{"formula": "GaAs", "case": "Sn–H defect pair (Sn_Ga–H_i), defect charge of 0", "xc": "r2SCAN", "As Bader charge averaged over 3 atoms located 2.6 Å from the center of the defect [e]": -0.67, "Ga Bader charge averaged over 3 atoms located 3.0 Å from the center of the defect [e]": 0.70, "As Bader charge averaged over 3 atoms located 3.5 Å from the center of the defect [e]": -0.65, "Bader atomic charge at a single As site (distance to defect centre: 3.7 Å) [e]": -0.67, "Ga Bader charge averaged over 4 atoms located 4.3 Å from the center of the defect [e]": 0.67, "Bader atomic charge at a single As site (distance to defect centre: 4.7 Å) [e]": -0.67}